Computed values

CoCu$_2$Al$_4$ (R$\bar{3}$m), neutral copper vacancy, 28 atoms per supercell by r2SCAN+rVV10 -> density of states within about 0.4 eV of the Fermi level 0.409 states/eV per atom, spin polarisation near the Fermi level -23.55 %, net spin moment of the cell 3.959 μB, largest spin moment on one atom 1.131 μB